DFT results

* CrSrBaO₄ (space group P2₁/m, no. 11): HSEsol largest on-site spin moment 1.594 μB